Relaxed structures from a DFT study of a free-standing 0.78 nm thick (10-10) film of TaSi2 (P6222); 11 atomic layers, both faces Si-terminated and cut 0.66 Å above the next Si layer

They can include metastable forms, forms that only their symmetry keeps from distorting, and reference structures, such as a clean host or a free molecule. Many lattices were held, and may come from another functional.

A film (12 Si and 5 Ta atoms), relaxed in PBEsol:
17
Lattice="4.7827 0 0 0 6.5561 0 0 0 22" pbc="T T F"
Si 3.739 3.062 7.767
Si 1.044 5.68 7.767
Si 2.391 1.093 8.23
Ta 1.249 3.309 8.945
Ta 3.533 5.432 8.945
Si 0 1.093 9.643
Si 3.648 3.266 10.366
Si 1.134 5.476 10.366
Ta 2.391 1.093 11
Si 1.134 3.266 11.634
Si 3.648 5.476 11.634
Si 0 1.093 12.357
Ta 3.533 3.309 13.055
Ta 1.249 5.432 13.055
Si 2.391 1.093 13.77
Si 1.044 3.062 14.233
Si 3.739 5.68 14.233

A film (12 Si and 5 Ta atoms), relaxed in r2SCAN:
17
Lattice="4.7827 0 0 0 6.5561 0 0 0 22" pbc="T T F"
Si 3.732 3.039 7.759
Si 1.05 5.703 7.759
Si 2.391 1.093 8.211
Ta 1.247 3.314 8.937
Ta 3.536 5.428 8.937
Si 0 1.093 9.646
Si 3.652 3.264 10.365
Si 1.131 5.478 10.365
Ta 2.391 1.093 11
Si 1.131 3.264 11.635
Si 3.652 5.478 11.635
Si 0 1.093 12.354
Ta 3.536 3.314 13.063
Ta 1.247 5.428 13.063
Si 2.391 1.093 13.789
Si 1.05 3.039 14.241
Si 3.732 5.703 14.241
